Simulation summary

Hf3Nb3Ir2 (Pmm2) was studied in PET-OMat-S (machine-learned potential), where its ΔEf equals -0.44 eV/atom. Within MACE-MPA-0 (machine-learned potential), Mg2Cd2ZnSe5 (Cm) is found to have a ΔEf of -0.89 eV/atom.